Computed values

## Na₂KPO₃S (Cm)
r2SCAN + spin-orbit coupling results
r2SCAN band gap with spin-orbit coupling: 4.68 eV

## Y₂KI₇ (Cmmm)
r2SCAN+rVV10 results
volume: 44.7 Å³/atom

## In₇La₃ (Cmmm)
r2SCAN results
interband ε2 at 0.5 eV: 84
interband ε2 at 0.75 eV: 75
interband ε2 at 1 eV: 63
interband ε2 at 1.25 eV: 49
interband ε2 at 1.5 eV: 36
interband ε2 at 2 eV: 22

## Tl₃RbCs₂Cl₆ (C2/m)
r2SCAN+rVV10 results
conduction-band density-of-states effective mass: 0.51 m₀
NC (300 K): 9.2e+18 cm⁻³
splitting between the lowest and second-lowest conduction bands: 0.57 eV
effective mass of a hole (m*h): 3.0 m₀
hole density-of-states effective mass: 6.3 m₀
effective density of states in the valence band at 300 K: 4e+20 cm⁻³

## Y2CoZn (Amm2)
r2SCAN results
enthalpy of formation: -0.18 eV atom⁻¹

## RhNbBaAs₂ (I-4m2)
HSE06 results
computed band gap: 0.00 eV

## La5Ni2Ge (I4/mcm)
r2SCAN results
mean atoms-in-molecules (AIM) basin volume for La: 26.2 Å3
mean atoms-in-molecules (AIM) basin volume for Ni: 23.9 Å3
mean atoms-in-molecules (AIM) basin volume for Ge: 34.2 Å3

## IrRh₂Fe (Cm)
r2SCAN results
plasma energy ħω_p: 4.45 eV
root mean square (RMS) electron velocity on the Fermi surface: 3.52 ×10⁵ m/s
resistivity–mean free path product (ρλ): 10.2 ×10⁻¹⁶ Ω m²
smallest principal plasma frequency: 2.51 eV
highest plasma frequency ωp in any direction: 6.21 eV
figure of merit ρλ along the optimal transport axis: 5.87 ×10⁻¹⁶ Ω m²

## V₂GaTe₄ (C2/m)
r2SCAN+rVV10 results
log-log slope of magnetic moment versus volume: 0.25
bulk modulus of elasticity: 45.2 GPa

## Cs2NaBiCl6 (Fm-3m)
r2SCAN+rVV10 results
occupied Cl 3p band center relative to the valence band maximum: -1.53 eV

## C8H5NiS5 (P21)
r2SCAN+rVV10 results
energy above the convex hull: 272 meV per atom
cohesive energy: 4.81 eV atom⁻¹
volumetric mass density: 2.04 g/cc

## ScZnF₅ (C2/c)
r2SCAN results
number of electrons in occupied 3d states per Zn atom: 9.9
occupied Zn 3d band center relative to the valence band maximum: -2.67 eV
number of electrons in occupied 3d states per Sc atom: 1.0
occupied Sc 3d band center relative to the valence band maximum: -2.92 eV
number of electrons in occupied 2p states per F atom: 5.7
occupied F 2p band center relative to the valence band maximum: -2.20 eV

## K3TlPa2Se6 (C2/m)
r2SCAN+rVV10 results
volume: 31.2 Å³/atom

## AlNaCs₂P₂ (Ibam)
r2SCAN+rVV10 results
mean atoms-in-molecules (AIM) basin volume for Cs: 37.4 Å3
mean atoms-in-molecules (AIM) basin volume for Na: 9.5 Å3
mean atoms-in-molecules (AIM) basin volume for Al: 6.9 Å3
mean atoms-in-molecules (AIM) basin volume for P: 39.6 Å3

## Cr₃Mo₂B₂ (C2/m)
r2SCAN results
net magnetization: 0.00 μB per atom

## CrOBr (Pmmn)
r2SCAN+U+rVV10 shifted to the HSE06 gap results
zero-frequency electronic refractive index: 2.16
electronic part of the relative permittivity (εel): 4.64
index of refraction at 589 nm: 2.25
Δn(λ → ∞): 0.198
birefringence at 589 nm: 0.203
Abbe's number: 15